Simulation summary

| Crystal | Space group | Case | Functional | Result |
|---|---|---|---|---|
| Ni2PdIrSi4 | Pm, monoclinic | -2% (010) biaxial strain | DFT-PBEsol | longest distance from Ni to its first shell of neighbours 2.825 Å; strain normal to the (010) plane 2.709 % |
| orthorhombic IrNi$_{5}$Cu$_{2}$Al$_{8}$ | Cmmm, no. 65 | uniaxial strain ε = +2.4% along [100] | DFT-PBEsol | longest distance from Ni to its first shell of neighbours 2.523 Å; mean transverse strain -1.036 % |